Q: What does r²SCAN+rVV10 give for the initially bare bixbyite In2O3(111) surface at an adsorbed HCl coverage of 10.1 nm⁻² (1.78 nm² supercell) (remark: a rebuilt layer, which a real surface needn't reach)?
A: The number of broken back bonds in the cell is 15.